DFT results

Compound & Case & Theory & Remark & Result \\
\hline
BHF2 on the (0001) surface of ruthenium & - & r²SCAN+rVV10//rev-vdW-DF2 & the same calculation in rev-vdW-DF2 missed its lab check & E_ads (negative if bound) -1.29 eV; energy of formation from HF(g), BH3(g) and H2(g) -4.30 eV \\
[Au(C2H7NO)(H2O)]⁺ dissolved in water & linear, singlet, ligand bound by 1 amine N, protonated at alcohol O; ligand, in any protonation state: ethanolamine & B3LYP-D4/C-PCM with no outer waters & - & highest harmonic vibrational frequency 3799 cm^-1 \\
fragmentation of an isolated Ru(CO)(PH3) molecule into Ru(CO)⁻ and PH3 upon electron attachment & - & CCSD(T)//ωB97X-D3(BJ) & not checked against measurements; a ground state's spin is unsure; spin-contaminated & thermodynamic energy threshold E_thr at 0 K -0.05 eV \\
a-InGaZnO4 & O atom (neighbours Zn at 1.94 Å (which has 4 O), Zn at 2.04 Å (4 O), In at 2.16 Å (5 O), In at 2.17 Å (6 O); 3.98 Å from the defect) at an O vacancy (charge 0; the missing O was bonded to 1 In, 1 Ga and 1 Zn; nearest metals Zn at 1.6 Å, Ga at 1.9 Å, In at 1.9 Å, Ga at 2.6 Å and Ga at 3.0 Å) & HSE06 on r²SCAN geometries & such values missed their lab check; a learned potential made the glass & ¹⁷O quadrupolar coupling constant C_Q -2.88 MHz; EFG asymmetry parameter η 0.13 \\